Simulation summary

At the HSE06 on r²SCAN geometries level, an H atom (of a hydroxyl; nearest O at 0.992 and 1.70 Å; its O has Ga at 1.86 Å (which has 4 O), In at 2.19 Å (6 O)) at an O vacancy holding two H (charge +2; as one H on metal and a hydroxyl; the missing O was bonded to 1 In and 2 Ga; nearest metals Ga at 1.7 Å, Ga at 2.2 Å, In at 2.4 Å, In at 3.2 Å and Ga at 3.4 Å) in amorphous indium-gallium oxide (3:1 In:Ga) (remark: such values missed their lab check, which had only other elements; a learned potential made the glass; includes a lasting rearrangement of the glass) shows a C_Q(²H) of 0.216 MHz and a quadrupole asymmetry parameter η of 0.05.

At the HSE06 on r²SCAN geometries level, an H atom (neighbours Ga at 1.69 Å (which has 3 O), Zn at 1.74 Å (3 O); nearest O at 2.56 and 2.65 Å) at interstitial H (charge -1; as H on metal; nearest metals Ga at 1.7 Å, Zn at 1.7 Å, Ga at 3.0 Å, In at 3.3 Å and Ga at 3.4 Å) in amorphous InGaZnO4 (remark: such values missed their lab check, which had only other elements; a learned potential made the glass; the structure isn't a minimum in HSE06; usually not the lowest form at this charge) shows a C_Q(²H) of 0.063 MHz and a quadrupole asymmetry parameter η of 0.39.

According to HSE06 on r²SCAN geometries, an H atom (neighbours Zn at 1.62 Å (which has 3 O), In at 2.00 Å (5 O); nearest O at 2.52 and 2.53 Å) at an O vacancy holding one H (charge -1; as H on metal; the missing O was bonded to 2 In and 1 Zn; nearest metals Ga at 1.1 Å, Zn at 1.8 Å, Zn at 2.0 Å, In at 3.3 Å and Zn at 3.4 Å) in amorphous In-Ga-Zn oxide (In:Ga:Zn = 3:1:1) (remark: such values missed their lab check, which had only other elements; a learned potential made the glass; it may ionize in a larger cell; metals trap two of the electrons, and in HSE06 such forms are almost never as stable as charge +1) has a C_Q(²H) of 0.057 MHz and a quadrupole asymmetry parameter η of 0.40.

At the LAK on r²SCAN geometries level, an H atom (of a hydroxyl; nearest O at 1.028 and 1.47 Å; its O has Ga at 1.92 Å (which has 5 O), In at 2.26 Å (6 O), In at 2.54 Å (6 O)) at interstitial H (charge -1; as a hydroxyl; nearest metals Ga at 2.3 Å, Zn at 2.5 Å, Ga at 2.6 Å, In at 2.8 Å and In at 2.8 Å) in amorphous In-Ga-Zn oxide (In:Ga:Zn = 3:2:1) (remark: such values missed their lab check, which had only other elements; a learned potential made the glass; metals trap two of the electrons, and in HSE06 such forms are almost never as stable as charge +1; includes a lasting rearrangement of the glass) shows a C_Q(²H) of 0.133 MHz and a quadrupole asymmetry parameter η of 0.07.

According to HSE06 on r²SCAN geometries, an H atom (neighbours In at 1.87 Å (which has 4 O), In at 2.08 Å (5 O), In at 2.43 Å (5 O); nearest O at 2.54 and 2.55 Å) at an O vacancy holding one H (charge +1; as H on metal; the missing O was bonded to 4 In; nearest metals In at 2.1 Å, In at 2.2 Å, In at 2.2 Å, In at 2.4 Å and Zn at 3.5 Å) in amorphous indium-zinc oxide (1:1 In:Zn) (remark: such values missed their lab check, which had only other elements; a learned potential made the glass) has a C_Q(²H) of 0.039 MHz and a quadrupole asymmetry parameter η of 0.17.

At the HSE06 on r²SCAN geometries level, an H atom (of a hydroxyl; nearest O at 0.995 and 1.74 Å; its O has Ga at 1.92 Å (which has 5 O), Zn at 2.00 Å (4 O)) at interstitial H (charge +1; as a hydroxyl; nearest metals Ga at 2.3 Å, Zn at 2.5 Å, Zn at 2.9 Å, In at 3.0 Å and In at 3.1 Å) in amorphous In-Ga-Zn-O (In:Ga:Zn = 2:2:1) (remark: such values missed their lab check, which had only other elements; a learned potential made the glass) shows a C_Q(²H) of 0.210 MHz and a quadrupole asymmetry parameter η of 0.07.

According to r2SCAN, an H atom (of a hydroxyl; nearest O at 1.012 and 1.64 Å; its O has In at 2.14 Å (which has 5 O), Zn at 2.46 Å (5 O), In at 2.48 Å (6 O), In at 2.52 Å (6 O)) at interstitial H (charge -1; as a hydroxyl; nearest metals In at 2.6 Å, In at 2.7 Å, In at 2.8 Å, In at 2.9 Å and In at 2.9 Å) in amorphous In-Zn oxide (In:Zn = 5:1) (remark: such values missed their lab check, which had only other elements; a learned potential made the glass; it may ionize in a larger cell; metals trap two of the electrons, and in HSE06 such forms are almost never as stable as charge +1; includes a lasting rearrangement of the glass) has a C_Q(²H) of 0.168 MHz and a quadrupole asymmetry parameter η of 0.07.

According to HSE06 on r²SCAN geometries, an H atom (neighbours In at 1.79 Å (which has 3 O), Zn at 1.91 Å (3 O); nearest O at 2.91 and 2.93 Å) at an O vacancy holding two H (charge 0; as two H on metals; the missing O was bonded to 1 In, 1 Ga and 2 Zn; nearest metals In at 1.9 Å, Zn at 2.4 Å, Zn at 2.4 Å, Ga at 2.7 Å and Zn at 3.4 Å) in amorphous In-Ga-Zn-O (In:Ga:Zn = 1:1:2) (remark: such values missed their lab check, which had only other elements; a learned potential made the glass; includes a lasting rearrangement of the glass) has a C_Q(²H) of 0.052 MHz and a quadrupole asymmetry parameter η of 0.42.

According to HSE06 on r²SCAN geometries, an H atom (neighbours In at 1.75 Å (which has 4 O), In at 2.09 Å (5 O); nearest O at 2.41 and 2.52 Å) at interstitial H (charge -1; as H on metal; nearest metals In at 1.7 Å, In at 2.1 Å, Zn at 2.9 Å, Ga at 3.0 Å and In at 3.1 Å) in amorphous In-Ga-Zn oxide (In:Ga:Zn = 4:2:3) (remark: such values missed their lab check, which had only other elements; a learned potential made the glass; usually not the lowest form at this charge) has a C_Q(²H) of 0.068 MHz and a quadrupole asymmetry parameter η of 0.14.

According to HSE06 on r²SCAN geometries, an H atom (neighbours In at 1.79 Å (which has 3 O), In at 1.79 Å (5 O); nearest O at 2.36 and 2.54 Å) at an O vacancy holding two H (charge 0; as two H on metals; the missing O was bonded to 2 In, 1 Ga and 1 Zn; nearest metals In at 1.6 Å, Ga at 1.8 Å, Zn at 2.7 Å, In at 3.3 Å and Ga at 3.8 Å) in amorphous In-Ga-Zn-O (In:Ga:Zn = 1:3:2) (remark: such values missed their lab check, which had only other elements; a learned potential made the glass; the structure isn't a minimum in HSE06; includes a lasting rearrangement of the glass) has a C_Q(²H) of 0.083 MHz and a quadrupole asymmetry parameter η of 0.34.

At the r2SCAN level, an H atom (neighbours Ga at 1.56 Å (which has 4 O); nearest O at 2.45 and 2.48 Å) at an O vacancy holding one H (charge -1; as H on metal; the missing O was bonded to 3 Ga; nearest metals Ga at 1.5 Å, Ga at 1.6 Å, Ga at 2.1 Å, Ga at 2.7 Å and Ga at 3.4 Å) in amorphous In-Ga-Zn-O (In:Ga:Zn = 1:4:1) (remark: such values missed their lab check, which had only other elements; a learned potential made the glass; metals trap two of the electrons, and in HSE06 such forms are almost never as stable as charge +1) shows a C_Q(²H) of 0.073 MHz and a quadrupole asymmetry parameter η of 0.11.

At the HSE06 on r²SCAN geometries level, an H atom (of a hydroxyl; nearest O at 0.970 and 2.24 Å; its O has Ga at 1.94 Å (which has 4 O), Zn at 2.06 Å (4 O), In at 2.57 Å (6 O)) at interstitial H (charge -1; as a hydroxyl; nearest metals Ga at 2.5 Å, Zn at 2.7 Å, In at 2.8 Å, Ga at 3.4 Å and Zn at 3.6 Å) in amorphous In-Ga-Zn-O (In:Ga:Zn = 1:1:4) (remark: such values missed their lab check, which had only other elements; a learned potential made the glass; metals trap two of the electrons, and in HSE06 such forms are almost never as stable as charge +1; includes a lasting rearrangement of the glass) shows a C_Q(²H) of 0.287 MHz and a quadrupole asymmetry parameter η of 0.02.

At the HSE06 on r²SCAN geometries level, an H atom (of a hydroxyl; nearest O at 0.967 and 2.44 Å; its O has Zn at 2.01 Å (which has 4 O), In at 2.22 Å (6 O), In at 2.37 Å (7 O)) at interstitial H (charge +1; as a hydroxyl; nearest metals Zn at 2.3 Å, In at 2.6 Å, In at 2.7 Å, In at 2.9 Å and In at 2.9 Å) in amorphous In-Ga-Zn-O (In:Ga:Zn = 2:1:1) (remark: such values missed their lab check, which had only other elements; a learned potential made the glass) shows a C_Q(²H) of 0.301 MHz and a quadrupole asymmetry parameter η of 0.03.

According to LAK on r²SCAN geometries, an H atom (neighbours Ga at 1.65 Å (which has 3 O), In at 1.98 Å (5 O); nearest O at 2.62 and 2.73 Å) at an O vacancy holding one H (charge -1; as H on metal; the missing O was bonded to 2 In, 1 Ga and 1 Zn; nearest metals Ga at 2.0 Å, In at 2.2 Å, In at 2.2 Å, Zn at 2.3 Å and In at 3.4 Å) in amorphous In-Ga-Zn oxide (In:Ga:Zn = 5:1:3) (remark: such values missed their lab check, which had only other elements; a learned potential made the glass; it may ionize in a larger cell; metals trap two of the electrons, and in HSE06 such forms are almost never as stable as charge +1) has a C_Q(²H) of 0.073 MHz and a quadrupole asymmetry parameter η of 0.18.

According to LAK on r²SCAN geometries, an H atom (neighbours Zn at 1.72 Å (which has 3 O), In at 1.83 Å (4 O); nearest O at 2.61 and 2.64 Å; H at 2.01 Å) at an O vacancy holding two H (charge 0; as two H on metals; the missing O was bonded to 1 In, 1 Ga and 1 Zn; nearest metals Ga at 2.2 Å, Zn at 2.2 Å, In at 2.3 Å, Zn at 3.3 Å and Zn at 3.5 Å) in amorphous In-Ga-Zn-O (In:Ga:Zn = 1:3:6) (remark: such values missed their lab check, which had only other elements; a learned potential made the glass) has a C_Q(²H) of 0.045 MHz and a quadrupole asymmetry parameter η of 0.89.

According to r2SCAN, an H atom (of a hydroxyl; nearest O at 0.983 and 2.01 Å; its O has Ga at 1.94 Å (which has 5 O), Ga at 2.01 Å (5 O)) at interstitial H (charge +1; as a hydroxyl; nearest metals Ga at 2.4 Å, Ga at 2.5 Å, Zn at 2.8 Å, Zn at 2.9 Å and Zn at 3.3 Å) in amorphous Ga-Zn oxide (Ga:Zn = 2:1) (remark: such values missed their lab check, which had only other elements; a learned potential made the glass; includes a lasting rearrangement of the glass) has a C_Q(²H) of 0.241 MHz and a quadrupole asymmetry parameter η of 0.07.